First-principles data

formula; space group; case; method; remark; result
hexagonal La2O3; P-3m1; Cr on La's site, charge -2, spin 5/2, about C1 symmetry; DD-PBE0 on HSE06 geometries; "this charge is never the stable one; the ground state is unsure"; "net spin on all the Cr atoms 4.43 electrons; net spin on all the La atoms 0.15 electrons; net spin on all the O atoms 0.43 electrons"
Ge; -; Cr_{Ge} defect, expt. lattice, charge state -1, total spin 3/2, point group ≈ C3v; r2SCAN on HSE06 geometries; "may be spin-contaminated; sensitive to the k-mesh"; "net spin on all the Cr atoms 3.50 electrons; net spin on all the Ge atoms -0.50 electrons"